Calculated properties

- tetragonal BaTiO3: hybrid DFT (HSE06) HSE06 energy penalty for displacements alternating between neighboring chains at the X point 0.86 eV/Å², HSE06 cost of alternation along a chain (X) 29.1 eV/Å², min. tilt force constant k_tilt (HSE06) 2.32 eV/Å² for each anion that moves